{"compound": "TaW3Mo4 (100) surface", "space_group": "No. 71", "system": "7.9 Å thick film", "method": "hybrid DFT (HSE06)", "theoretical Eg [eV]": 0.00}
{"compound": "ScPdAuZn (110) surface", "space_group": "No. 216", "system": "11.3 Å thick film", "method": "HISS+SOC", "theoretical Eg [eV]": 0.00}
{"compound": "Ti3Mo2Pt (110) surface", "space_group": "No. 123", "system": "6.7 Å thick film", "method": "DFT (r2SCAN)", "average DOS within approximately ±0.2 eV of the Fermi level [states/eV per atom]": 1.167}
{"compound": "IrRh2Ni2Al5 (11-20) surface", "space_group": "No. 160", "system": "8.3 Å thick film", "method": "HSE12s", "remark": "doubtful: it includes the strain energy of another functional's geometry", "surface energy per unit area [J/m^2]": 1.87}
{"compound": "NaLiTe", "space_group": "No. 129", "method": "DFT (r2SCAN)", "CBM effective mass [m_0]": 0.46}
{"compound": "Zn7S3TeSe3", "space_group": "Cm", "method": "DFT-PBEsol", "CBM effective mass [m_0]": 0.11}
{"compound": "L12 trinickel aluminide", "system": "Rh-for-Al substitution, 1 of 8 replaced", "method": "HISS", "remark": "doubtful: the run may have ended in a false, metastable or unconverged electronic or spin state", "average DOS within approximately ±0.4 eV of the Fermi level [states/eV per atom]": 0.250, "spin polarization near the Fermi level [%]": -24.46, "net spin magnetisation per cell [μ_B]": 10.57, "largest atomic spin magnetic moment [μ_B]": 1.353}
{"compound": "Nb5Mo4 (0001) surface", "space_group": "No. 164", "system": "8.3 Å thick film", "method": "HSE12", "theoretical Eg [eV]": 0.00}